{"compound": "tetragonal MgAu3Al2", "space_group": "P4/mmm", "method": "DFT-r2SCAN", "absorption cross section per unit volume of a small sphere in water from 400 to 700 nm [μm²/μm³]": 8.0, "absorption cross section per unit volume of a small sphere in water from 700 to 1350 nm [μm²/μm³]": 1.9}
{"compound": "tetragonal YPd15Sb4", "space_group": "P4/mmm", "method": "DFT-r2SCAN", "absorption cross section per unit volume of a small sphere in water from 400 to 700 nm [μm²/μm³]": 14, "absorption cross section per unit volume of a small sphere in water from 700 to 1350 nm [μm²/μm³]": 4.2}
{"compound": "tetragonal Ni2VGa", "space_group": "P4/mmm", "method": "DFT-r2SCAN", "absorption cross section per unit volume of a small sphere in water from 400 to 700 nm [μm²/μm³]": 13, "absorption cross section per unit volume of a small sphere in water from 700 to 1350 nm [μm²/μm³]": 5.0}
{"compound": "Mg10In6Ga", "space_group": "P-31m", "method": "DFT-r2SCAN", "absorption cross section per unit volume of a small sphere in water from 400 to 700 nm [μm²/μm³]": 7.8, "absorption cross section per unit volume of a small sphere in water from 700 to 1350 nm [μm²/μm³]": 1.8}
{"compound": "orthorhombic La3AlSe2", "space_group": "Immm", "method": "r2SCAN+rVV10", "absorption cross section per unit volume of a small sphere in water from 400 to 700 nm [μm²/μm³]": 26, "absorption cross section per unit volume of a small sphere in water from 700 to 1350 nm [μm²/μm³]": 9.1}
{"compound": "Pt5Ag2ZnB2", "space_group": "P4/mbm", "method": "DFT-r2SCAN", "absorption cross section per unit volume of a small sphere in water from 400 to 700 nm [μm²/μm³]": 18, "absorption cross section per unit volume of a small sphere in water from 700 to 1350 nm [μm²/μm³]": 5.4}
{"compound": "tetragonal Y2Al", "space_group": "I4/mmm", "method": "DFT-r2SCAN", "absorption cross section per unit volume of a small sphere in water from 400 to 700 nm [μm²/μm³]": 20, "absorption cross section per unit volume of a small sphere in water from 700 to 1350 nm [μm²/μm³]": 6.7}
{"compound": "tetragonal Ca2ZrPt7P3", "space_group": "I-4m2", "method": "DFT-r2SCAN", "absorption cross section per unit volume of a small sphere in water from 400 to 700 nm [μm²/μm³]": 15, "absorption cross section per unit volume of a small sphere in water from 700 to 1350 nm [μm²/μm³]": 4.4}
{"compound": "orthorhombic MgPdZn2", "space_group": "Pmmn", "method": "DFT-r2SCAN", "absorption cross section per unit volume of a small sphere in water from 400 to 700 nm [μm²/μm³]": 20, "absorption cross section per unit volume of a small sphere in water from 700 to 1350 nm [μm²/μm³]": 2.9}
{"compound": "orthorhombic Dy3Rh3Ga8", "space_group": "Immm", "method": "DFT-r2SCAN", "absorption cross section per unit volume of a small sphere in water from 400 to 700 nm [μm²/μm³]": 13, "absorption cross section per unit volume of a small sphere in water from 700 to 1350 nm [μm²/μm³]": 5.5}
{"compound": "monoclinic La4CuAl", "space_group": "P21/m", "method": "DFT-r2SCAN", "absorption cross section per unit volume of a small sphere in water from 400 to 700 nm [μm²/μm³]": 18, "absorption cross section per unit volume of a small sphere in water from 700 to 1350 nm [μm²/μm³]": 3.8}
{"compound": "tetragonal SrCa4Zn5", "space_group": "P4/mmm", "method": "DFT-r2SCAN", "absorption cross section per unit volume of a small sphere in water from 400 to 700 nm [μm²/μm³]": 33, "absorption cross section per unit volume of a small sphere in water from 700 to 1350 nm [μm²/μm³]": 7.4}